DFT results

CsBi2ClF6 (P-3m1)
functional: r2SCAN+rVV10
density: 6.57 g cm⁻³
energy above the lowest-energy combination of other phases: 48 meV per atom
cohesive energy: 3.81 eV atom⁻¹

thallium copper manganese selenide TlCuMnSe2 (I-4m2, tetragonal)
functional: r2SCAN, averaged at 300 K
average hole effective mass: 1.01 m_0